Simulation summary

## C10H10AuN2O2S8 (P21/c)
r2SCAN+rVV10 results
visible light transmittance of a 10 nm film: 75 %
spectral width of the indefinite-permittivity range: 0.19 eV
average imaginary part of the interband relative permittivity (800–2500 nm): 1.2

## Zr$_{8}$Sc$_{2}$O$_{19}$ (P$\bar{4}$m2, no. 115)
GW (G0W0@r2SCAN) results
computed energy band gap: 4.73 eV

## In$_{2}$ZnAu$_{7}$Sb$_{2}$ (I4/mmm, no. 139)
r²SCAN results
minimum Au–In interatomic distance: 2.67 Å
minimum Au–Sb interatomic distance: 2.75 Å
minimum Au–Zn interatomic distance: 2.82 Å

## K2Pb5Cl12 (C2/m)
r2SCAN+rVV10 results
Bader partial charge averaged over K sites: 0.85 e
Bader partial charge averaged over Pb sites: 1.34 e
Bader partial charge averaged over Cl sites: -0.70 e

## PdCa$_{5}$ (Pmma, no. 51)
r²SCAN results
interband contribution to ε$_{2}$ at 0.5 eV: 87
interband contribution to ε$_{2}$ at 0.75 eV: 40
interband contribution to ε$_{2}$ at 1 eV: 20
interband contribution to ε$_{2}$ at 1.25 eV: 14
interband contribution to ε$_{2}$ at 1.5 eV: 10
interband contribution to ε$_{2}$ at 2 eV: 4.7

## CoSi$_{64}$ (P$\bar{4}$3m, no. 215)
r²SCAN results
Co 3d orbital occupancy per atom: 8.1
mean energy of the filled cobalt 3d states measured from the Fermi level: -2.15 eV
Si 3p orbital occupancy per atom: 2.8
mean energy of the filled silicon 3p states measured from the Fermi level: -4.34 eV

## Al3CuGe2Tb3 (P-62m)
r²SCAN results
resistivity × MFP, worst axis: 28.6 ×10⁻¹⁶ Ω m²

## Cu$_{2}$LaRa$_{2}$TlO$_{7}$ (Pmm2, no. 25)
r²SCAN results
minimum Cu–O interatomic distance: 1.97 Å
minimum Tl–O interatomic distance: 2.11 Å
minimum La–O interatomic distance: 2.52 Å
minimum Ra–O interatomic distance: 2.71 Å

## CrTi3S6 (P-31c)
r²SCAN results
partial DOS of Cr 3d states at E$_{F}$ per eV and Cr atom: 0.50
partial DOS of Ti 3d states at E$_{F}$ per eV and Ti atom: 0.99
partial DOS of S 3p states at E$_{F}$ per eV and S atom: 0.095

## PuIBrF (R3m)
r2SCAN+rVV10 results
electric field gradient V$_{zz}$ at I: 6.90 ×10²¹ V/m²
I-site field-gradient asymmetry parameter: 0.78
modulus of the iodine nuclear quadrupole coupling e²Qq/h: 115 MHz
position of the highest-frequency peak in the iodine NQR spectrum: 31.5 MHz
electric field gradient V$_{zz}$ at Br: 3.65 ×10²¹ V/m²
Br-site field-gradient asymmetry parameter: 0.08

## C$_{3}$H$_{10}$CaCl$_{2}$N$_{2}$O$_{4}$ (P$\bar{1}$, no. 2)
r2SCAN+rVV10 results
H 1s orbital occupancy per atom: 0.5
VBM-referenced center of mass of the occupied H 1s partial DOS: -6.05 eV
Cl 3p orbital occupancy per atom: 5.7
VBM-referenced center of mass of the occupied Cl 3p partial DOS: -0.63 eV

## Sr2CaGa2 (R-3m)
r²SCAN results
Bader partial charge averaged over Sr sites: 1.19 e
Bader partial charge averaged over Ca sites: 1.12 e
Bader partial charge averaged over Ga sites: -1.75 e